DFT results

Q: What does r2SCAN molecular dynamics give for the recoil ejection of O from the surface of α-quartz SiO2(0001) with 9.7 geminal silanols per nm² (single trajectory, O bonded to 2 Si atoms of the slab and 1.51 Å lower than the highest atom, given 12.93 eV of kinetic energy along the outward normal, 1.44 nm² supercell, T = 0 K)?
A: The rise of the O (at 4.45 fs) is 0.54 Å, the rise of the O (at 9.51 fs) is 1.06 Å, the rise of the O (at 15.72 fs) is 1.58 Å, the rise of the O (at 22.21 fs) is 2.01 Å, the rise of the O (at 31.15 fs) is 2.51 Å and the rise of the O (at 43.15 fs) is 3.04 Å.

Task: estimate the r2SCAN molecular dynamics result for the recoil ejection of O from the surface of initially bare TiN(100), then modified (N replaced by 2 O: 8.4 per nm²) (single recoil event of 11.01 eV, outermost O knocked outward at 0° to the surface normal, 2 O-Ti bonds to the substrate, 0.71 nm² supercell at 0 K).
Answer: rise of the O (at 57.23 fs) 3.53 Å